Computed values

1. YMnSi (space group P4/nmm): r²SCAN density 4.92 g/cc, E_compound − E_competing phases -16 meV per atom, atomisation energy per atom 4.68 eV per atom, DOS at the Fermi level 0.37 per eV per atom